crystal	case	functional	remark	result
gas-phase reaction HF → F + H	-	optB88-vdW//PBE0-D3(BJ)	not checked against measurements	reaction enthalpy at 298 K 577.1 kJ/mol
gas-phase abstraction Ru(C2H5)Cp(CO)2 + NH2 → Ru(C2H4)Cp(CO)2 + NH3	-	ωB97M-V//ωB97X-D3(BJ)	this method missed its lab check on transition metals' reaction enthalpies	reaction enthalpy at 298 K -64.2 kJ/mol; Gibbs energy of reaction at 100 °C and 1 bar -68.1 kJ/mol; Gibbs energy of reaction at 200 °C and 1 bar -69.3 kJ/mol; Gibbs energy of reaction at 300 °C and 1 bar -70.7 kJ/mol; Gibbs energy of reaction at 400 °C and 1 bar -72.0 kJ/mol
gas-phase reaction AlI3 → AlI2 + I	-	PBE0-D3(BJ)	not checked against measurements	reaction enthalpy at 298 K 313.1 kJ/mol; reaction entropy at 298 K and 1 bar 141 J/(mol K)
gas-phase reaction HfI4 + SiH3OSiOSiH3 → Hf(SiI(OSiH3)2)I3	second reactant: a molecular model of a twofold Si, which is a silylene; surface modeled: silica	r2SCAN-D4//ωB97X-D3(BJ)	not checked against measurements; the new group bends back onto the metal, which a surface may not allow; the bond is only partly broken in the product	reaction enthalpy at 298 K -66.9 kJ/mol
gas-phase reaction AsH2(nPr) → AsH3 + propene	-	CCSD(T)//PBE0-D3(BJ)	not checked against measurements	reaction enthalpy at 298 K 86.0 kJ/mol
gas-phase reaction MoF6 + SiH4 → MoHF5 + SiH3F	-	r2SCAN-D4//PBE0-D3(BJ)	not checked against measurements	reaction enthalpy at 298 K 20.9 kJ/mol
gas-phase reaction MoO2F2 → MoO2F + F	-	r2SCAN-D4//PBE0-D3(BJ)	-	reaction enthalpy at 298 K 563.9 kJ/mol
gas-phase reaction SiH3Br → SiH3 + Br	-	r2SCAN-D4//PBE0-D3(BJ)	not checked against measurements	reaction enthalpy at 298 K 373.8 kJ/mol